Simulation summary

Iridium at the silicon position in sinoite (Si₂ON₂) was studied in HSE06 hybrid DFT, where its ZPL energy for electron capture by the 0 charge state equals 3.30 eV, its lattice relaxation energy for electron capture by the 0 charge state equals 1.04 eV, its average phonon energy for electron capture in charge state 0 equals 84 meV, its classical electron capture barrier for charge state 0 equals 1.23 eV, its luminescence peak if a centre of charge 0 captures an electron radiatively equals 2.26 eV and its PL FWHM (300 K, electron capture, initial charge 0) equals 0.72 eV.
An O atom (neighbours In at 2.17 Å (which has 5 O), In at 2.18 Å (4 O), In at 2.26 Å (6 O), In at 2.30 Å (6 O); 3.77 Å from the defect) at an O vacancy (charge 0; the missing O was bonded to 2 In and 1 Zn; nearest metals In at 1.5 Å, In at 1.9 Å, Zn at 2.1 Å, Zn at 3.6 Å and In at 3.6 Å) in amorphous oxide of In and Zn in the atomic ratio 2:1 was studied in LAK ΔSCF on r2SCAN geometries (remark: not checked against measurements; a learned potential made the glass; includes a lasting rearrangement of the glass), where its ΔEB(O 1s) with respect to the pristine-film O average equals -0.26 eV.
Within DD-r2SCAN, the complex formed by calcium at the hafnium position and interstitial hydrogen in monoclinic HfO₂ (spin magnetic moments of 0 and 1 μB in charge states +1 and 0, respectively, metastable in charge state 0) (remark: one charge is never the lowest (negative U); such values missed their lab check) is found to have a classical (Franck-Condon) emission energy for radiative electron capture at charge +1 of 0.61 eV.
An In atom (bonded to 6 O; to 7 O without the defect; 2.74 Å from the defect) at an O vacancy (charge 0; the missing O was bonded to 4 In; nearest metals In at 1.7 Å, In at 2.3 Å, In at 2.6 Å, In at 2.7 Å and Ga at 2.9 Å) in amorphous oxide of In and Ga in the atomic ratio 3:1 was studied in r2SCAN meta-GGA (remark: not checked against measurements; a learned potential made the glass; it may ionize in a larger cell; with the core hole its sign may differ), where its initial-state In 1s core-level binding energy shift relative to the In average in the defect-free film equals -0.07 eV and its initial-state In 1s core-level binding energy shift relative to the same atom in the defect-free structure equals -0.20 eV.
Within HSE06 hybrid DFT, tantalum at the aluminum position in luzonite-type AlGa₃As₄ (ordered structure, atoms exchanged with the bulk elements) (remark: a hybrid suits this metal reservoir poorly; not checked against measurements) is found to have a formation energy with the Fermi level at midgap of 2.67 eV, a defect charge state q (EF at midgap) of 0.00 e, a formation energy in the +2 charge state with the Fermi level at the valence band maximum of 1.75 eV, a formation energy in the +1 charge state with the Fermi level at the valence band maximum of 1.99 eV and a formation energy in the 0 charge state with the Fermi level at the valence band maximum of 2.67 eV.
Within LDA on PBEsol geometries, randomly placed Zr vacancies in Zr3Al [Pm-3m] (5.8 per 100 lattice sites, or 8% of the Zr sites) is found to have a Fermi-level DOS per atom of 0.81 states/(eV atom).
Within HISS, a near-interface hydrogen interstitial in SiO₂/4H-SiC(112̄0) (z = 2.2 Å into a-SiO₂ (z = 0 at interface 1), nearest bonded atoms 1 O at q = +1 and 1 O at q = -1) (remark: one site in one model; one charge is only metastable; includes a wider rearrangement of the stack; the defect moves or rebonds away from this site; the H stays a proton, with its electrons on the stack's own atoms; its depth differs with its charge; the same calculation in HSE06 missed its lab check) is found to have an E(+1/0) − EV in terms of the 4H-SiC valence band edge of 4.13 eV.
Within r2SCAN molecular dynamics, the recoil ejection of Si from the surface of α-cristobalite SiO2(101) with 4.9 single silanols per nm², then modified (OH replaced by Cl: 1.2 per nm²) (1.63 nm² slab at 0 K, Si launched at 30.48 eV along the outward normal from 2.77 Å below the top atom, 4 bonds to substrate O, single run) is found to have an E_kin,⊥ of the Si atom at 3.81 fs of 26.45 eV, an E_kin,⊥ of the Si atom at 7.98 fs of 21.85 eV, an E_kin,⊥ of the Si atom at 11.64 fs of 19.76 eV, an E_kin,⊥ of the Si atom at 16.37 fs of 15.46 eV, an E_kin,⊥ of the Si atom at 21.75 fs of 11.96 eV and an E_kin,⊥ of the Si atom at 27.96 fs of 8.51 eV.
Within PBEsol ΔSCF on r2SCAN+rVV10 geometries, a C atom (bonded to H, O and 2 C) of intact adsorbed iPrOH on hydroxylated wurtzite ZnO(0001) (5.6 bridging OH/nm²) (surface concentration Γ = 0.92 nm⁻²) (remark: not checked against measurements; the slab has an unscreened polarization field; at best metastable, as a reacted form is lower; a bond of the surface opens) is found to have a C 1s core-level shift (CLS) vs. C bonded to H, O and 2 C in gas-phase iPrOH of -2.25 eV.
Within r2SCAN+rVV10 on rev-vdW-DF2 geometries, an ordered monolayer of the thiol C6H6S (R-SH → RS* + ½ H2, R = phenyl) on bare Ti(0001) surface (3.37 molecules/nm², 1 per cell) (remark: not checked against measurements; r2SCAN+rVV10's magnetism here may be an artefact) is found to have a Φ_bare of 4.63 eV.
Within PBEsol on HSE06 geometries, the complex formed by germanium at the aluminum position and hafnium at the aluminum position in corundum (Al₂O₃) (charge -1, spin 1/2, about C3 symmetry, nucleus: Al with 6 O at 1.86 to 1.99 Å, 3.33 Å from the atom with the most spin) (remark: the isotropic part lacks core polarization) is found to have a ²⁷Al Fermi contact coupling A_iso of -0.58 MHz and an axial part b of the aluminum-27 hyperfine interaction (A∥ = A_iso + 2b) of 1.05 MHz.
interstitial H at the Σ3 (111)[1-10] symmetric tilt grain boundary in diamond-cubic Si (most stable site, charge 0, one solute atom per 1.16 nm²) was studied in r2SCAN meta-GGA, where its nearest Si neighbour distance from the H solute equals 1.59 Å, its Hirshfeld magnetic moment on the H solute atom equals 0.00 μB and its volume of the Voronoi polyhedron around the H solute equals 18.4 Å3.